Simulation summary

## ScInN2 (space group I41/amd)
r²SCAN results
volume per atom: 12 Å^3/atom